First-principles data

bare Pd(111), C atom (in C2H5; bonded to 2 H and C, and to Pd of the surface) of the adsorbed product of the step ZnEt2 → ZnEt* + Et*, coverage 0.95 per nm² / r²SCAN on r²SCAN+rVV10 geometries (remark: the product may have lower forms) / initial-state Bader charge of C (no core hole) -0.06 e / Bader charge of C with the core hole (hole charge included) -1.04 e / Bader electrons gained by the adsorbate upon core-hole creation (overestimates the charge transfer) 0.83
clean, symmetrically dimerized (2×1) diamond(100) surface, C atom (in C5H7O2; bonded to 2 O and 2 C) of reacted acetylacetone (enol) (split into C5H7O2 (on C) and H (on C)), adsorbed at an areal density of 0.99/nm² / r²SCAN on r²SCAN+rVV10 geometries (remark: other products may be lower) / initial-state Bader charge of C (no core hole) 0.95 e / Bader charge of C with the core hole (hole charge included) -0.10 e / Bader electrons gained by the adsorbate upon core-hole creation (overestimates the charge transfer) 0.37
bare rutile SnO2(110), C atom (in C2H3O2; bonded to 2 O and C) of reacted acetic acid (split into C2H3O2 (on Sn) and H (on O)), coverage 0.78 per nm² / r²SCAN on r²SCAN+rVV10 geometries (remark: other products may be lower) / initial-state Bader charge of C (no core hole) 1.61 e
(101)-oriented α-cristobalite SiO2 with a single-silanol surface concentration of 4.9 × 10¹⁴ cm⁻², C atom (in C9H21O3Ti; bonded to 3 H and C; one of 6 alike) of the adsorbed product of the step O-SiMe3* + Ti(OiPr)4 → O-Ti(OiPr)3* + SiMe3(OiPr) (earlier: SiMe3(NMe2) binds at O-H and loses NMe2 as HNMe2), adsorbed at an areal density of 0.61/nm² / r²SCAN on r²SCAN+rVV10 geometries (remark: the product may have lower forms) / initial-state Bader charge of C (no core hole) -0.01 e / Bader charge of C with the core hole (hole charge included) -1.12 e / Bader electrons gained by the adsorbate upon core-hole creation (overestimates the charge transfer) 0.06 / highest minus lowest initial-state C 1s core-level shift (CLS) among like atoms 0.35 eV
bare hexagonal La2O3(0001), C atom (in C3H9Si; bonded to 3 H and Si; one of 3 alike) of reacted SiMe3Cl (split into C3H9Si (on O) and Cl (on La)), coverage 0.83 per nm² / r²SCAN on r²SCAN+rVV10 geometries (remark: other products may be lower) / initial-state Bader charge of C (no core hole) -0.80 e / highest minus lowest initial-state C 1s core-level shift (CLS) among like atoms 0.05 eV
AlN(0001), with three F for every four top Al atoms, C atom (bonded to H, N and C; C-N 1.35 Å, C-C 1.37 Å) of intact adsorbed pyridine, coverage 1.00 per nm² / r²SCAN on r²SCAN+rVV10 geometries (remark: the slab has an unscreened polarization field; a bond of the surface opens) / initial-state Bader charge of C (no core hole) 0.50 e / Bader charge of C with the core hole (hole charge included) -0.68 e / Bader electrons gained by the adsorbate upon core-hole creation (overestimates the charge transfer) 0.12
α-Al2O3 (0001) (hydroxylated, bridging OH: 15.3 nm⁻²), C atom (in C4H13AlN; bonded to 3 H and C) of the adsorbed product of the step O-H* + AlH3(NEtMe2) → O-AlH2(NEtMe2)* + H2, adsorbed at an areal density of 0.73/nm² / r²SCAN on r²SCAN+rVV10 geometries (remark: the product may have lower forms) / initial-state Bader charge of C (no core hole) 0.05 e / Bader charge of C with the core hole (hole charge included) -1.11 e / Bader electrons gained by the adsorbate upon core-hole creation (overestimates the charge transfer) 0.07
bare Co(0001), C atom (bonded to H and 2 C, and to 2 Co of the surface) of intact adsorbed benzotriazole, coverage 1.19 per nm² / r²SCAN on r²SCAN+rVV10 geometries / initial-state Bader charge of C (no core hole) -0.14 e / Bader charge of C with the core hole (hole charge included) -1.23 e / Bader electrons gained by the adsorbate upon core-hole creation (overestimates the charge transfer) 0.88
added carbon atom in amorphous WN, one simulation cell, preferred (lowest-energy) site, with W at 2.01, 2.01, 2.22, 2.22, 2.31 Å / DFT-r2SCAN (remark: a most stable site has a host atom moved to another place, and a lower one may have been missed; a learned potential made the glass) / C Bader charge -1.43 e / partial atomic volume Ω_C (rough estimate) 5.2 Å^3 / maximum host-atom displacement (N atom) 3.15 angstrom
bare amorphous InGaZnO4, C atom (in C4H12HfN2; bonded to 3 H and N; one of 4 alike) of the adsorbed product of the step Hf(NMe2)3* → Hf(NMe2)2* + NMe2* (earlier: Hf(NMe2)4 dissociates at its bond to NMe2), coverage 0.86 per nm² / r²SCAN on r²SCAN+rVV10 geometries (remark: one small patch, and a learned potential made the glass; the product may have lower forms) / initial-state Bader charge of C (no core hole) 0.40 e / Bader charge of C with the core hole (hole charge included) -0.74 e / Bader electrons gained by the adsorbate upon core-hole creation (overestimates the charge transfer) 0.21 / highest minus lowest initial-state C 1s core-level shift (CLS) among like atoms 0.77 eV
Ru(0001) fully covered with fcc-site H, C atom (bonded to 3 H and Al) of intact adsorbed AlMeCl2, adsorbed at an areal density of 0.99/nm² / r²SCAN on r²SCAN+rVV10 geometries / initial-state Bader charge of C (no core hole) -0.72 e / Bader charge of C with the core hole (hole charge included) -1.38 e / Bader electrons gained by the adsorbate upon core-hole creation (overestimates the charge transfer) 0.29
bare, unpassivated (101) surface of the anatase polymorph of TiO2, C atom (bonded to 2 O and C) of intact adsorbed acetic acid, adsorbed at an areal density of 0.86/nm² / r²SCAN on r²SCAN+rVV10 geometries (remark: less sure, as electrons probably drifted into a level that the hole pulls down) / Bader charge of C with the core hole (hole charge included) 0.50 e / Bader electrons gained by the adsorbate upon core-hole creation (overestimates the charge transfer) 0.24
aminated monoclinic HfO2(001) slab with 3.8 NH2 and 3.8 OH per nm², both in bridge sites, C atom (in C4F5; bonded to 2 C and F) of reacted hexafluorobutadiene (split into C4F5 (on O) and F (on Hf)), adsorbed at an areal density of 0.95/nm² / r²SCAN on r²SCAN+rVV10 geometries (remark: the surface is metastable, as it has a lower form; other products may be lower) / initial-state Bader charge of C (no core hole) 0.85 e / Bader charge of C with the core hole (hole charge included) -0.54 e / Bader electrons gained by the adsorbate upon core-hole creation (overestimates the charge transfer) 0.15
clean Ag(111), C atom (in C2H5Zn; bonded to 3 H and C) of the adsorbed product of the step ZnEt2 → ZnEt* + Et*, adsorbed at an areal density of 0.87/nm² / r²SCAN on r²SCAN+rVV10 geometries (remark: the product may have lower forms; a charge-transfer final state, so the main line may lie higher) / Bader charge of C with the core hole (hole charge included) -1.09 e / Bader electrons gained by the adsorbate upon core-hole creation (overestimates the charge transfer) 0.56
bare β-Si3N4(0001), C atom (in C2H5; bonded to 2 H and C, and to Si of the surface) of reacted C2H6 (split into C2H5 (on Si) and H (on N)), coverage 0.67 per nm² / r²SCAN on r²SCAN+rVV10 geometries (remark: the surface is metastable, as it has a lower form; other products may be lower) / initial-state Bader charge of C (no core hole) -0.70 e / Bader charge of C with the core hole (hole charge included) -1.39 e / Bader electrons gained by the adsorbate upon core-hole creation (overestimates the charge transfer) 0.24
nickel monosilicide (NiSi) [Pnma], V_Si–C complex, C in 5-fold Ni coordination / DFT-r2SCAN / Bader charge on C -0.71 e / Bader atomic volume of carbon 9.7 Å^3
clean W(110), C atom (bonded to H and 2 C, and to W of the surface; C-C 1.44 to 1.45 Å, C-surface W 2.52 Å; one of 2 alike) of intact adsorbed benzaldehyde, adsorbed at an areal density of 0.88/nm² / r²SCAN on r²SCAN+rVV10 geometries / initial-state Bader charge of C (no core hole) -0.24 e / Bader charge of C with the core hole (hole charge included) -1.23 e / Bader electrons gained by the adsorbate upon core-hole creation (overestimates the charge transfer) 0.83
clean Ge(100)-p(2×2) with buckled dimers, C atom (bonded to N and 2 C; one of 2 alike) of intact adsorbed benzotriazole, adsorbed at an areal density of 0.78/nm² / r²SCAN on r²SCAN+rVV10 geometries (remark: less sure, as electrons probably drifted into a level that the hole pulls down) / Bader charge of C with the core hole (hole charge included) -0.81 e / Bader electrons gained by the adsorbate upon core-hole creation (overestimates the charge transfer) 0.28
4H-carborundum, complex of an As-on-Si substitution and a F-on-C substitution, 4H polytype, charge 0, on the Si site with 4 C at 1.89 to 1.90 Å and the C site with 4 Si at 1.89 Å, atom: C with 3 Si at 1.86 to 1.90 Å and 1 As at 2.00 Å, 2.0 Å from the defect / DFT-r2SCAN / ground-state partial charge on carbon from Bader analysis -2.30 e / Bader charge difference Δq of C (defective minus pristine crystal) 0.43 e